- CH3CO* → CH3* + CO* on Rh(111) precovered with 11.9 O atoms/nm², slab area 1.01 × 10⁻¹⁴ cm² per cell: harmonic transition-state theory on r2SCAN+rVV10//rev-vdW-DF2 (remark: the same calculation in rev-vdW-DF2 missed its lab check on clean surfaces' barriers; the slab's lower magnetic state isn't used) 200 °C forward rate constant, log10(k/s⁻¹) -0.3, 300 °C forward rate constant, log10(k/s⁻¹) 2.0, 400 °C forward rate constant, log10(k/s⁻¹) 3.6, log10(k_rev/s⁻¹) at 300 °C, per site at unit coverages -3.1
- gas-phase NbCl5⁺ production via e⁻ + NbCl5(OH2) → NbCl5⁺ + H2O + 2e⁻: CCSD(T)//ωB97X-D3(BJ) (remark: not checked against measurements) E_th (thermochemical, 0 K) 10.87 eV
- H migration toward the Al/Ru-terminated (110) face of RuAl from just beneath it, θ_H = 1.3 nm⁻², IS: lowest subsurface minimum at depth ≤ 2.15 Å, FS: lowest on-surface minimum: RPBE on rescaled rev-vdW-DF2 geometries (remark: not checked against measurements) zero-point-exclusive overall barrier height 0.00 eV
- SiO2(101) (α-cristobalite, single SiOH: 4.9 nm⁻²), O atom (in C6H13O3V; bonded to C and V; accepting an H bond from O) of the adsorbed product of the step O-VO(OiPr)2* + H → O-VO(OiPr)(OCMe2)* + H2 (earlier: VO(OiPr)3 binds at O-H and loses OiPr as iPrOH), θ = 0.61 nm⁻²: PBEsol ΔSCF on r2SCAN+rVV10 geometries (remark: not checked against measurements; the product may have lower forms) core-level O 1s binding-energy shift (relative to O bonded to C and V in gaseous VO(OiPr)3) -0.51 eV
- amorphous In-Zn oxide (In:Zn = 1:1), Zn atom (bonded to 4 O; 3.32 Å from the defect) at interstitial H (charge -1; as H on metal; nearest metals Zn at 1.7 Å, In at 1.9 Å, Zn at 2.9 Å, Zn at 3.3 Å and Zn at 3.4 Å): r2SCAN (remark: not checked against measurements; a learned potential made the glass; usually not the lowest form at this charge; includes a lasting rearrangement of the glass; without the cell's charged background, about 0.2 eV higher per unit of positive charge; with the core hole its sign may differ) initial-state ΔBE(Zn 1s) vs. the Zn mean in the defect-free film 0.41 eV, defect-induced initial-state shift in the Zn 1s binding energy of the same atom 0.08 eV
- diffusive transport of aluminum along the Σ5[001](310) symmetric tilt GB in molybdenum (bcc): PBEsol (remark: the same calculation in r2SCAN missed its lab check) sum of migration energy along [001] and any defect formation energy 2.64 eV, sum of migration energy along [1-30] and any defect formation energy 2.64 eV, minimum activation energy over directions, referenced to bulk diffusion -1.63 eV, activation energy of the triple product sδD_gb minus that of bulk diffusion (easiest direction) -1.73 eV
- cubic Y2O3 [Ia-3], Al on Y's site next to Ca on Y's site, charge 0, spin 1/2, on the Y site with 6 O at a mean 2.28 Å and the Y site with 6 O at a mean 2.28 Å, about C1 symmetry, nucleus: Ca with 6 O at 2.33 to 2.55 Å, part of the defect, 2.37 Å from the atom with the most spin: HSE06 (remark: a lower, rearranged state exists) ⁴³Ca quadrupolar coupling constant C_Q -4.28 MHz, quadrupolar asymmetry parameter η_Q 0.36, spin density integrated over the atom's Voronoi cell -0.004 electrons, s contribution to the site's PAW-sphere spin magnetisation -0.001 electrons, d contribution to the site's PAW-sphere spin magnetisation -0.002 electrons
- Si(111), with one OH on each top Si atom, band of the torsion of OH bonded to Si (2 modes per cell) at the reacting site before the step O-H* + MoO2Cl2 → O-MoO2Cl* + HCl, 1.2 nm² cell: rev-vdW-DF2 (remark: not checked against measurements; an idealized termination; less sure, as it couples to atoms that were held) out-of-plane IR intensity per cell 0.1 km/mol
- 5-layer stack of InSe in AbbA BccB CaaC BccB CaaC stacking, anion positions in capital letters, lowest atomic plane first: rev-vdW-DF2 (remark: not checked against measurements; sensitive to the choice of valence shells) van der Waals gap between the facing atomic planes of layers 1 and 2 from the bottom 3.010 Å, van der Waals gap between the facing atomic planes of layers 2 and 3 from the bottom 3.004 Å, van der Waals gap between the facing atomic planes of layers 3 and 4 from the bottom 3.004 Å, van der Waals gap between the facing atomic planes of layers 4 and 5 from the bottom 3.010 Å
- the gas-phase dissociative electron attachment e⁻ + PtMe3(NH2) → PtMe2(NH2)⁻ + CH3: PBE0-D3(BJ)//ωB97X-D3(BJ) (remark: not checked against measurements) E_th (thermochemical, 0 K) 0.02 eV
- BAs [F-43m, cubic], Ge_B at the B core of the 30° Shockley partial dislocation, Burgers vector 1/6⟨112⟩, line along ⟨110⟩, glide plane (111), core structure: glide set, with its core atoms paired along the line, one defect per 13.5 Å of line: HSE06 on r2SCAN geometries (remark: the same calculation in r2SCAN missed its lab check in Si; includes the potential of a charged line, which depends on the cell) binding energy to the dislocation (positive = attractive) at a Fermi level 0.12 eV above the VBM 1.01 eV, binding energy to the dislocation (positive = attractive) at a Fermi level 1.16 eV above the VBM 1.01 eV
- interstitial Ag in amorphous AlN, q = 0, cell-to-cell mean: r2SCAN (remark: not checked against measurements; a learned potential made the glass; charge or spin leaves the guest in some cells; may be too low, as a lower state was found; a lower path may be missing) barrier to diffuse 10 Å from its lowest-energy site 2.89 eV
- iPrOH adsorbed on hydroxylated monoclinic HfO2(-111), with 2.3 terminal OH, 2.3 bridging OH and 2.3 H2O per nm², coverage 0.76 × 10¹⁴ cm⁻², molecular state: ωB97M-V//r2SCAN+rVV10 (remark: not checked against measurements) energy of adsorption, negative when adsorption is favorable -1.29 eV
- hexagonal La2O3 [P-3m1, trigonal], fluorine–vacancy defect pair (F_{O}–V_{O}), charge -3, spin 1, on the O site with 6 La at a mean 2.73 Å and the O site with 4 La at a mean 2.39 Å, about C1 symmetry, nucleus: La with 6 O at 2.41 to 3.16 Å, 3.75 Å from the atom with the most spin: r2SCAN on HSE06 geometries (remark: hardly checked against measurements for such a metal; the ground state is unsure; the orbital term is left out, and may be large; the isotropic part lacks core polarization) isotropic part of the ¹³⁹La hyperfine tensor 71.5 MHz, b(¹³⁹La) (A∥ = a_iso + 2b) 6.09 MHz
- 4H-SiC [P63mc, hexagonal], phosphorus–scandium defect pair (P_{Si}–Sc_{Si}), 4H polytype, charge +1, spin 1/2, on the quasi-cubic site of Si and the quasi-cubic site of Si, about C1 symmetry, nucleus: Si with 4 C at 1.86 to 1.88 Å, 1.86 Å from the atom with the most spin: r2SCAN on HSE06 geometries spin density integrated over the atom's Voronoi cell -0.002 electrons
- copper diffusion along the Σ11 (113)[1-10] symmetric tilt grain boundary in face-centered cubic iridium: RPBE (remark: the same calculation in r2SCAN missed its lab check) sum of migration energy along [1-10] and any defect formation energy 2.51 eV, sum of migration energy along [33-2] and any defect formation energy 3.54 eV, minimum activation energy over directions, referenced to bulk diffusion -1.30 eV, activation energy of the triple product sδD_gb minus that of bulk diffusion (easiest direction) -1.50 eV
- wurtzite GaN with Li on 16.7% of the cation sites and Ta on 16.7% of the cation sites, stress-free, one quasi-random Ga32Li8Ta8N48 cell: LDA (remark: not checked against measurements; the gap is narrow, which makes responses unsure; functionals disagree widely) squared thickness-mode coupling factor k_t² 7.2 %
- amorphous In-Ga-Zn oxide (In:Ga:Zn = 10:1:1), O atom (bonded to 4 In; 3.74 Å from the defect) at an O vacancy holding one H (charge +1; as H on metal; the missing O was bonded to 1 In, 1 Ga and 1 Zn; nearest metals Ga at 1.8 Å, Zn at 2.0 Å, In at 2.2 Å, In at 3.3 Å and In at 3.7 Å): r2SCAN (remark: such values missed their lab check; a learned potential made the glass; the structure isn't a minimum in HSE06) nuclear quadrupole coupling constant C_Q of ¹⁷O 2.57 MHz, η_Q 0.67
- interstitial Zr in amorphous Ti38B25N37, largest interstitial voids as initial sites, relaxed, arithmetic mean over sites: r2SCAN (remark: this method missed its lab check; a learned potential made the glass; some hops don't start from their lowest state; other atoms move most in some hops; single hops understate the barrier to diffusion) E_m of the easiest single hop 1.53 eV, insertion energy at the transition state of the easiest hop, with respect to bulk Zr 0.28 eV
- anatase TiO2 [I41/amd, tetragonal], substitutional chromium impurity at the titanium site, total magnetic moment 2 μB for q = 0 and 3 μB for q = -1: DD-r2SCAN (remark: such values missed their lab check) vertical emission energy for radiative capture of an electron by the defect in charge state 0 0.95 eV, E_abs for electron photoemission to the conduction band from q = -1 (vertical) 3.15 eV
- wurtzite AlN [P63mc], Be on Al's site next to O on N's site, charge 0, atom: Be with 3 N at 1.72 Å, part of the defect: PBEsol ΔSCF on r2SCAN geometries (remark: such values missed their lab check, which had only other elements) Be 1s core-level binding energy shift relative to substitutional Be on the Al site in charge state -1 0.87 eV
- amorphous oxide of In and Ga in the atomic ratio 1:2, O atom (bonded to 1 In and 2 Ga; 3.00 Å from the defect) at an O vacancy holding one H (charge +1; as H on metal; the missing O was bonded to 1 In and 2 Ga; nearest metals Ga at 1.9 Å, In at 2.2 Å, Ga at 2.3 Å, Ga at 3.1 Å and Ga at 3.7 Å): r2SCAN (remark: not checked against measurements; a learned potential made the glass; without the cell's charged background, about 0.2 eV higher per unit of positive charge; with the core hole its sign may differ) initial-state ΔBE(O 1s) vs. the O mean in the defect-free film 0.28 eV, defect-induced initial-state shift in the O 1s binding energy of the same atom 0.43 eV
- the gas-phase silylation Al(CH3)2Cl + Si2Cl6 → Al(SiCl3)(CH3)2 + SiCl4: PBE0-D3(BJ)//ωB97X-D3(BJ) (remark: not checked against measurements) Δ_rH(298 K) 67.6 kJ/mol
- bilayer van der Waals heterostructure of MgCl2 on PtS2 with parallel AbC BcA stacking, stacking order: bottom → top, anions: uppercase, in-plane lattices: strained to match: rev-vdW-DF2 (remark: not checked against measurements) valence band edge E_v relative to the vacuum above the top surface -6.404 eV, conduction band minimum relative to the top vacuum level -4.684 eV